[r²SCAN+SOC] Ba2MgSbO6 [Fm-3m]: average DOS within approximately ±0.4 eV of the Fermi level = 0.657 states/eV per atom